LDA (VWN) gives MnFeNi6 [P4/mmm] a density of states within about 0.4 eV of the Fermi level of 0.938 states/eV per atom, a spin polarisation near the Fermi level of -13.17 % and a largest spin moment on one atom of 3.011 μB.

PET-OMat-S (machine-learned potential) predicts that Pb substituting for In in In2Ga5P7 [Imm2] (1 in 4) has a substitution energy of 1.38 eV.

EAM (force field) predicts that the (10-10) surface of NiAg [R-3m] (5.4 Å film) has a surface energy of 1.20 J/m2.

DFT-PBEsol gives a neutral F interstitial (F_i) in Hf2GeSiO8 [I-4] (24 atoms per supercell) a largest shift of a host atom of 0.611 Å.

DFT-PBE gives hafnium titanate(100) [P-421m] (4.7 Å thick layer) an ionization energy of 7.56 eV.

DFT (r2SCAN) gives Nb5CN4(001) [I4/m] (6.6 Å thick layer) a density of states within about 0.2 eV of the Fermi level of 0.578 states/eV per atom.

DFT-PBEsol predicts that SnGe4Se2Te3(010) [Cm] (4.1 Å thick layer) has a mean distance to the nearest neighbour of 2.680 Å, a distance between the film's outermost nuclei of 2.404 Å and a shortest distance between two atoms of 2.543 Å.

DFT-PBE predicts that the (110) surface of HfFeSe [F-43m] (8.1 Å film) (remark: doubtful) has a density of states at the Fermi level of 0.399 states/eV per atom.

optB88-vdW gives Ta substituting for Hf (site 1 of 2) in Ca3Hf3Sn2C2 [P-4m2] (16.7% Ta) a density of states within about 0.4 eV of the Fermi level of 0.457 states/eV per atom.

DFT-PBE gives a neutral Si vacancy (VSi) (next to 2 Co, 2 Ni and 6 Si) in CoNi3Si8 (cobalt nickel silicide) [Cmmm] (24 atoms per supercell) a density of states within about 0.4 eV of the Fermi level of 0.282 states/eV per atom.

DFT (LDA) gives Si2GeSn(11-20) [R3m] (H-capped slab of thickness 4.1 Å) a theoretical smallest direct gap of 1.998 eV.

PET-OMat-S (machine-learned potential) gives B3 aluminum monophosphide(110) (7.7 Å thick layer) a surface energy of 0.88 J/m2.

B3LYP predicts that the (110) facet of MgZn4O5 (magnesium zinc oxide) [I4/mmm] (4.3 Å thick layer) has an ionization energy of 5.94 eV.

DFT (LDA) gives CdBaAsF [P4/nmm] (remark: doubtful: it includes the strain energy of another functional's geometry) an energy of formation of -1.93 eV/atom.

DFT-PBEsol predicts that the (100) facet of InGa2N3 (indium gallium nitride) [Cmc21] (9.9 Å thick layer) has an electron affinity of 4.88 eV.

DFT-PBE predicts that Hg5S2Se2Te(100) [Imm2] (4.3 Å thick layer) has an ionization energy of 5.11 eV.